Computed values

compound & case & functional & remark & mean Cl-Ru ICOHP (added Cl bonded to 3 Ru) [eV] & mean Cl-Ru bond order ICOBI (added Cl bonded to 3 Ru) \\
\hline
(2×2)-O/Ru(0001) (1/4 ML O, hcp) with an additional 4.0 Cl nm⁻² adsorbed & 1.01 nm² cell & r²SCAN+rVV10 & a rebuilt layer, which a real surface needn't reach; from a provisional projection & -1.77 & 0.26 \\